DFT results

| formula | system | theory | remark | result |
|---|---|---|---|---|
| a (101) superlattice of rutile TiO2 and SnO2 | 1 and 3 cation planes in turn, stress-free, space group Pc, the ideal rutile cell's axes | PBEsol on r2SCAN+rVV10 geometries | not checked against measurements | average BEC of Ti along a 5.48 e; average Born effective charge of Ti along the b axis 5.93 e; average dynamical effective charge of titanium in the c direction 5.68 e; average BEC of Sn along a 4.19 e; average Born effective charge of Sn along the b axis 4.16 e; average dynamical effective charge of tin in the c direction 4.89 e |
| a (111) superlattice of perovskite BaTiO3 and BaSnO3 | 1 and 1 cation planes in turn, stress-free, space group Fm-3m, pseudocubic axes a ≤ b ≤ c | PBEsol on r2SCAN+rVV10 geometries | not checked against measurements | average BEC of Ti along a 6.02 e; average Born effective charge of Ti along the b axis 6.02 e; average dynamical effective charge of titanium in the c direction 6.02 e; average BEC of O along a -2.81 e; average Born effective charge of O along the b axis -2.81 e; average dynamical effective charge of oxygen in the c direction -2.81 e |